First-principles data

Within r2SCAN+rVV10, CO adsorbate on a hydroxylated monoclinic ZrO₂(001) surface with a bridging OH coverage of 7.5 per nm² (coverage 0.93 × 10¹⁴ cm⁻², molecular state) (remark: not checked against measurements) is found to have an adsorption energy (negative if bound) of -0.41 eV.

Within r2SCAN, 3C-SiC (F-43m) with S on 3.12% of the C sites (1.5×10²¹ cm⁻³) (periodic array of neutral dopants, at the undoped r2SCAN lattice, no spin-orbit coupling) (remark: the same calculation in HSE06 missed its lab check; the Fermi level is uncertain) is found to have a Fermi level above the valence band edge of 2.460 eV.

Within r2SCAN ΔSCF on r2SCAN+rVV10 geometries, a C atom (bonded to 2 H and 2 C; C-C 1.51 to 1.52 Å) of intact adsorbed BuSH on bare W(110) (coverage 0.88 per nm²) (remark: not checked against measurements; at best metastable, as a reacted form is lower) is found to have a core-level C 1s binding-energy shift (relative to C bonded to 2 H and 2 C in gaseous BuSH, 1.52 and 1.53 Å from its heavy neighbours, after adding the adsorbate-free surface's work function) of -0.82 eV, an initial-state part of the C 1s shift (relative to C bonded to 2 H and 2 C in gaseous BuSH, 1.52 and 1.53 Å from its heavy neighbours, after adding the adsorbate-free surface's work function) of 1.26 eV and a final-state (screening) part of the C 1s shift (relative to C bonded to 2 H and 2 C in gaseous BuSH, 1.52 and 1.53 Å from its heavy neighbours, after adding the adsorbate-free surface's work function) of -2.08 eV.

Within HISS, N on O's site next to a vacancy of Zn in InGaZnO4 (P2/m) (with its cations ordered, on the O site with 3 In + 1 Zn neighbours at a mean 2.12 Å, and after taking an electron on the O site with 2 Ga + 2 Zn neighbours at a mean 1.99 Å, net spin 0 μB at charge +3 and 1 μB at charge +2) (remark: it has rearranged away from the named sites; the same atoms are lower as another defect; an unsure charge correction; from an extrapolated curve; such barriers missed their lab check, and real ones can be far lower) is found to have a classical capture barrier from the configuration-coordinate curves (electron capture at charge +3) of 0.00 eV.

A recoil event initiated on the selenium sublattice of tungsten(IV) selenide (2H polytype, bonded to 3 W, 150-atom supercell at 0 K, r2SCAN+rVV10 lattice, recoil along [-1 0.24 0.76 0.03], 38° off a bond direction, passing 1.0 Å from the Se atom 3.1 Å ahead, single trajectory at 27.1 eV recoil) was studied in RPBE on r2SCAN geometries (remark: not checked against measurements), where its potential energy over the perfect crystal's (at the trajectory's highest frame) equals 19.34 eV.

Within rev-vdW-DF2, Al(Me-amd)(C2H5) adsorbed on Al/Cu-terminated θ-CuAl2(101) (Me-amd: N,N'-dimethylacetamidinate) is found to have a net Bader charge on the adsorbate of 0.37 e, a work function change on adsorption (one adsorbate per 1.41 nm²) of -1.07 eV and a highest harmonic wavenumber of the adsorbate of 3047 cm-1.

Within r2SCAN on HSE06 geometries, the B_Al-O_N complex in wurtzite aluminium nitride (P6₃mc, hexagonal) (charge 0, spin 1/2, about Cs symmetry, nucleus: B with 3 N at 1.59 to 1.60 Å and 1 Al at 2.46 Å, part of the defect and with the most spin) is found to have a quadrupole coupling eQVzz/h of ¹¹B of 0.00 MHz and a net spin on the atom (in its Voronoi cell) of 0.492 electrons.

an adlayer of atomic H on Ir(100) (1.19 nm² cell) was studied in harmonic free energies on optB88-vdW//rev-vdW-DF2 (remark: rough, and ignores reactions), where its equilibrium coverage (200 °C, under 10 Pa of H2) equals 13.4 per nm², its equilibrium coverage (300 °C, under 10 Pa of H2) equals 13.4 per nm² and its equilibrium coverage (400 °C, under 10 Pa of H2) equals 0.0 per nm².

Within r2SCAN+rVV10, a Cl atom (bonded to H, and to Si of the surface) of intact adsorbed HCl on bare β-Si3N4(10-10) (coverage 0.76 per nm²) (remark: at best metastable, as a reacted form is lower) is found to have a bond length Cl-H of 1.30 Å, a bond length Cl-Si (to the surface) of 2.48 Å and a height above the adsorbate-free surface's top heavy atom of 2.5 Å.

Within PBEsol, substitutional Sn on the Al site at the Σ3 (112)[11̄0] symmetric tilt grain boundary of CsCl-type RhAl (Γ = 1/0.87 atoms/nm²) (remark: not checked against measurements) is found to have a segregation energy from a substitutional site in bulk RhAl (negative if bound) (most stable site) of -0.84 eV.

Within G0W0@ωB97X-D3(BJ)//ωB97X-D3(BJ), gaseous TeMe(SH) (name: methyl(sulfanyl)tellurium) (remark: not checked against measurements) is found to have a binding energy of occupied level 2 (counted from the highest, with levels of like energy grouped) of 9.6 eV, a binding energy of occupied level 3 (counted from the highest, with levels of like energy grouped) of 11.1 eV, a binding energy of occupied level 4 (counted from the highest, with levels of like energy grouped) of 11.9 eV, a binding energy of occupied level 5 (counted from the highest, with levels of like energy grouped) of 14.0 eV, a binding energy of occupied level 6 (counted from the highest, with levels of like energy grouped) of 14.9 eV and a binding energy of occupied level 7 (counted from the highest, with levels of like energy grouped) of 18.5 eV.

cobalt at the coincidence-lattice interface of molybdenum (110) with the aluminum-terminated (0001) face of α-phase Al₂O₃ (lowest-energy site, one solute atom per 0.77 nm², 11:4 surface unit cell match, twist angle 7.1°, Al₂O₃ strain 2.4% and -3.9%) was studied in r2SCAN (remark: an idealized interface, with no sites tried inside the Al2O3), where its shortest Co-O distance from the solute equals 2.00 Å, its shortest Co-Mo distance from the solute equals 2.37 Å, its shortest Co-Al distance from the solute equals 2.41 Å, its Bader charge of the Co solute equals -0.51 e, its Hirshfeld magnetic moment of the Co solute equals 1.57 μB and its Voronoi volume of the Co solute equals 13.6 Å³.

the gas-phase ligand-exchange reaction WH(O)Cl₃ + AlH₃ → WH₂(O)Cl₂ + AlH₂Cl was studied in r2SCAN-D4//ωB97X-D3(BJ) (ωB97X-V for some structures) (remark: not checked against measurements), where its activation enthalpy at 298 K (from separated reactants, singlet path) equals -10.4 kJ/mol.

Within HSE06 on r2SCAN geometries, an O atom (bonded to 1 In and 3 Zn; 3.31 Å from the defect) at two interstitial H from a split H2 (charge 0; as one H on metal and a hydroxyl; the metals nearest to either H are Zn at 1.6 Å, Zn at 1.7 Å, Zn at 2.5 Å, Zn at 2.5 Å and In at 2.7 Å) in a-In-Zn-O (cation ratio In:Zn = 1:3) (remark: such values missed their lab check; a learned potential made the glass; includes a lasting rearrangement of the glass) is found to have a quadrupole coupling C_Q of ¹⁷O of 2.88 MHz.

The As_Si-Cl_C complex in 4H-carborundum (P6₃mc, hexagonal) (Si_h–C_k site pair, total magnetization 1 μ_B (q = +3) and 0 μ_B (q = +2)) was studied in HSE06 (remark: the pair isn't bound at some charges; such energies were too low in their lab check), where its vertical emission energy if radiative (electron capture at charge +3) equals 1.77 eV, its vertical photoionization energy (electron release from charge +2) equals 2.81 eV, its vertical emission energy if radiative (hole capture at charge +2) equals 0.33 eV and its vertical photoionization energy (hole release from charge +3) equals 1.37 eV.

Mg migration by the vacancy mechanism in MoN (Pnma) (on Mo's site, paired with a vacancy of Mo, axes b < c < a) was studied in r2SCAN (remark: not checked against measurements; the perfect host can distort, which makes this less sure; a structure wasn't relaxed in its final electronic state), where its solute-vacancy binding energy (positive if they attract) equals 0.35 eV.

the reaction Sc(Me-amd)Cp2(g) + SiH3Cl(g) → ScSi(s) + 5/2 CpH(g) + 3/2 HCN(g) + 9/4 H2(g) + 1/4 N2(g) + HCl(g) (Me-amd: N,N'-dimethylacetamidinate) was studied in RPBE//rev-vdW-DF2 (remark: this method missed its lab check, putting depositions too far uphill), where its electronic reaction energy equals 5.44 eV, its reaction free energy with each gas at 1 bar (200 °C) equals 1.26 eV, its reaction free energy with each gas at 1 bar (300 °C) equals 0.52 eV and its reaction free energy with each gas at 1 bar (400 °C) equals -0.23 eV.

The Ca_Ga-Sc_Ga complex in α-gallium mononitride (charge 0, spin 1/2, about C1 symmetry, nucleus: Sc with 4 N at 2.01 to 2.08 Å, part of the defect, 4.9 Å from the atom with the most spin) was studied in HSE06, where its net spin on the atom (in its Voronoi cell) equals 0.000 electrons.

Within DD-PBE0 on HSE06 geometries, Cu on Zn's site next to a vacancy of O in wurtzite ZnO (P63mc) (charge 0, spin 1/2, about Cs symmetry) (remark: this charge is never the stable one) is found to have a net spin on all the Cu atoms of 0.76 electrons, a net spin on all the O atoms of 0.23 electrons and a net spin on all the Zn atoms of 0.01 electrons.

Within LAK on r2SCAN geometries, a Ga atom (bonded to 5 O; 3.42 Å from the defect) at an O vacancy (charge 0; the missing O was bonded to 3 Ga; nearest metals Ga at 1.6 Å, Ga at 1.7 Å, Ga at 1.8 Å, Ga at 3.2 Å and Ga at 3.4 Å) in amorphous Ga₂O₃ (remark: such values missed their lab check; a learned potential made the glass) is found to have a quadrupole coupling C_Q of ⁷¹Ga of -11.7 MHz.

Within r2SCAN, InSb (F-43m) with Se on 6.25% of the Sb sites (9.0×10²⁰ cm⁻³) (periodic array of neutral dopants, at the undoped r2SCAN+rVV10 lattice, no spin-orbit coupling) (remark: not checked against measurements; the sampled k-points may miss some valleys) is found to have a Fermi level above the conduction band edge (undoped host with as many electrons in jellium) of 1.076 eV.

A suspended (100)-oriented film, 0.42 nm in thickness, of Cu₃Al (Pmmn, orthorhombic) (2 atomic planes, setting with b longer than a, at 300 K, conduction along [010]) was studied in RPBE on rescaled r2SCAN geometries (remark: not checked against measurements), where its ballistic conductance per width (Fermi level shifted by -0.2 eV) equals 4.81 G₀/nm, its ballistic conductance per width (Fermi level shifted by -0.1 eV) equals 5.52 G₀/nm, its ballistic conductance per width (Fermi level shifted by +0.1 eV) equals 6.37 G₀/nm and its ballistic conductance per width (Fermi level shifted by +0.2 eV) equals 6.61 G₀/nm.

Within optB88-vdW//rev-vdW-DF2, the formation of Co(CH₂CHCH)(CO)₃* and H* from Co(CH₂CHCH₂)(CO)₃* on the Co/Si-terminated CoSi(100) slab with CO preadsorbed at a surface density of 3.8 nm⁻² (supercell area of 1.56 nm²) (remark: the same calculation in rev-vdW-DF2 missed its lab check on clean surfaces' barriers) is found to have an activation barrier from the adsorbed reactant of 1.21 eV, a reverse activation barrier from the separately adsorbed products of 1.34 eV and an energy of the transition state relative to the gas-phase reactant of -0.96 eV.

Within HSE06 on r2SCAN geometries, a Zn atom (bonded to 4 O; 3.52 Å from the defect) at an O vacancy holding two H (charge +2; as one H on metal and a hydroxyl; the missing O was bonded to 1 In, 1 Ga and 2 Zn; nearest metals Zn at 2.0 Å, Zn at 2.0 Å, In at 2.2 Å, Ga at 2.4 Å and Zn at 3.4 Å) in amorphous In-Ga-Zn-O (In:Ga:Zn = 1:1:2) (remark: such values missed their lab check; a learned potential made the glass) is found to have a quadrupole coupling C_Q of ⁶⁷Zn of 18.6 MHz.